First-principles data

optB88-vdW//r²SCAN+rVV10 predicts that the reaction Ge-H* + Si2H6 → Ge-SiH3* + SiH4 on Si0.5Ge0.5(100)-(2×1), with one H on each dimer atom (1.22 nm² cell) (remark: r2SCAN+rVV10 missed its lab check on barriers; one random arrangement of the alloy) has an activation energy Ea referenced to the adsorbed state of 2.13 eV and a transition-state energy relative to the separated reactants of 1.67 eV. r²SCAN+rVV10 predicts that the reaction AsH3(g) → AsH2* + H* (dissociative adsorption) at the two atoms of one dimer (bare Ge and bare Ge) on otherwise Cl-terminated Ge(001)-(2×1) (2.56 nm² simulation cell) (remark: this method missed its lab check on barriers) has an Ea (relative to the adsorbed state) of 0.83 eV, a transition-state energy relative to the separated reactants of -0.44 eV and a reverse barrier of 1.52 eV. r²SCAN+rVV10 predicts that the reaction O-H* + HfCl4 → O-HfCl3* + HCl (first ligand exchange) on 4H-SiC(0001), with one OH on each top Si atom (0.98 nm² cell) (remark: this method missed its lab check on barriers; on the hexagonally stacked one of this polytype's two terraces) has an Ea (relative to the adsorbed state) of 0.29 eV, a transition-state energy relative to the separated reactants of -0.84 eV, a reverse activation energy from the adsorbed products of 0.59 eV and an overall energy barrier including desorption (largest rise from any state to a later one) of 0.39 eV. rev-vdW-DF2//r²SCAN+rVV10 predicts that the reaction WCl4* + H2 → WHCl3* + HCl on amorphous Si3N4 (4.3 NH2 and 4.3 NH per nm²) with WCl5 chemisorbed at a surface N-H site as N-WCl4* after loss of HCl (1.16 nm² periodic slab model) (remark: not checked against measurements; its edge-sharing tetrahedra may be unusually reactive; one patch of a glass that a learned potential made; the slab has a lower form) has an activation energy Ea referenced to the adsorbed state of 1.16 eV, a transition-state energy relative to the separated reactants of 1.13 eV, a ΔE, separated reactants → adsorbed products of 0.75 eV, an overall reaction energy, separated reactants to separated products of 1.22 eV and a by-product desorption energy of 0.47 eV. HSE06-D3(BJ)//r²SCAN+rVV10 gives the reaction N-H* + ZrCl4 → N-ZrCl3* + HCl (first ligand exchange) on (NH2 + H)/Si(100)-(2×1) at one pair per dimer with all NH2 along the same edge of the row (computational cell spanning 1.18 nm^2) (remark: r2SCAN+rVV10 missed its lab check on barriers; a higher saddle may lie on the way) a forward barrier from the adsorbed state of 1.07 eV, a transition-state energy relative to the separated reactants of -0.91 eV, a reverse barrier (from an intermediate) of 0.53 eV and an overall energy barrier including desorption (largest rise from any state to a subsequent one) of 1.79 eV. HSE06-D3(BJ)//r²SCAN+rVV10 gives the etch step (*O)3Zr(OH) + HF(g) → (*O)3ZrF + H2O(g) (HF replacing OH; Zr in place of the reacting Si atom) on low-cristobalite SiO2(101) carrying 4.9 single silanol (≡Si–OH) sites per nm² (lateral cell size: 1.63 nm²) (remark: r2SCAN+rVV10 missed its lab check on barriers; a barrierless path may exist; a higher saddle may lie on the way; the saddle covers only a later part of the step) an Ea from the start of the path of 0.33 eV, a transition-state energy relative to the separated reactants of -1.15 eV and an overall energy barrier (largest increase from any state to a subsequent one, including desorption) of 0.97 eV. r²SCAN+rVV10 predicts that the reaction triazole → C2H3N3* (with its ring open; triazole = 1,2,4-triazole) on Ru(0001) (clean surface) (1.01 nm² periodic slab model) (remark: this method missed its lab check on barriers) has an activation energy Ea referenced to the adsorbed state of 0.56 eV and a transition-state energy relative to the separated reactants of -1.07 eV. PBE0-D3(BJ) on r²SCAN+rVV10 geometries gives the reaction P=O + H2O → P(OH)-OH of one molecule with one P=O bond in BPSG (Si28B6P4O75 model, Si:B:P = 14:3:2) (at one 1.46 Å bond picked for a low product, with the attacked P bonded to 4 O, and the double bond's O to 1 P) (remark: barely checked against measurements; the glass is a bond-switching model; other bonds change too; probably about 0.2 eV too low, to judge by coupled cluster on molecules; includes the molecule's move from another atom, where it may react more easily) a barrier height from the molecule's lowest-energy configuration adjacent to the bond of 2.53 eV. RPBE//r²SCAN+rVV10 gives the etch step SF6(g) → 3 F (each on 1 Pt) + SF3 (near the surface, with no covalent bond to it), where the SF3 is held as a cation (SF6 breaking its S-F bond) on clean Pt(111) slab (in-plane supercell area: 1.07 nm2) (remark: not checked against measurements; a structure isn't fully relaxed; its electronic state is in doubt) an activation energy Ea, referenced to the adsorbed state of 1.17 eV, a transition-state energy relative to the separated reactants of 1.37 eV, a reverse barrier of 0.94 eV and an overall barrier (largest rise from any state to a later one) of 1.37 eV. r²SCAN+rVV10 gives the reaction O-H* + Mo(MeCp)(CO)2(NO) → O-Mo(CO)2(NO)* + MeCpH (Mo(MeCp)(CO)2(NO) = dicarbonyl(methylcyclopentadienyl)(nitrosyl)molybdenum) on hydroxylated m-ZrO2(-111), bridging OH coverage 4.5 nm⁻² (1.33 nm² periodic slab model) (remark: this method missed its lab check on barriers) an activation energy Ea referenced to the adsorbed state of 1.06 eV and a transition-state energy relative to the separated reactants of -0.02 eV. optB88-vdW//r²SCAN+rVV10 predicts that the reaction CoCp(CO)2 → C7H4CoO2* + H* (by C-H scission; CoCp(CO)2 = dicarbonyl(cyclopentadienyl)cobalt) on Cu2O(100) with a bridging OH density of 5.6 nm⁻², as a model of the native oxide on Cu (1.43 nm² periodic slab model) (remark: r2SCAN+rVV10 missed its lab check on barriers) has an activation energy Ea referenced to the adsorbed state of 1.38 eV and a transition-state energy relative to the separated reactants of 0.55 eV. rev-vdW-DF2//r²SCAN+rVV10 gives the reaction MoOF5* + H2 → MoHF5(OH)* on amorphous HfO2 with 6.7 OH per nm², carrying the product of MoF6 → MoF5* + F* (with one of the surface's O pulled off it and onto the Mo in the product's settled form) (1.19 nm² cell) (remark: not checked against measurements; one patch of a glass that a learned potential made; the precursor's own reaction is doubtful) an activation energy Ea referenced to the adsorbed state of 2.03 eV, a transition-state energy relative to the separated reactants of 1.97 eV and a ΔE, separated reactants → adsorbed products of 1.07 eV.